DFT results

As2PoTe2 (P21/c)
functional: r2SCAN+rVV10
remark: the crystal is unstable
exothermicity of the O<sub>2</sub> uptake reaction: 4.45 eV per molecule